## AgTeF6 (space group Fm-3m)
PBEsol results
lowest optical phonon at the zone centre (negative if imaginary): 35.48 cm⁻¹
electron-phonon coupling constant λ: 0.667
electrons' mean free path at 300 K: 2.590 nm

## Sr3Ti2ZrO9 (space group P-3m1), +2.4% biaxial (0001) strain at constant perpendicular cell length
r2SCAN+D3(BJ)-ATM results
mean electronic relative permittivity: 5.115
long-wavelength refractive index (mean over directions): 2.262
birefringence (extraordinary less ordinary index): -0.024

## Ta3Ir5 (space group Amm2)
MS-PBEl results
formation energy: -0.60 eV/atom

## c-BAs, +2% biaxial (110) strain at constant perpendicular cell length
PBEsol results
lowest optical phonon at the zone centre (negative if imaginary): 654.5 cm⁻¹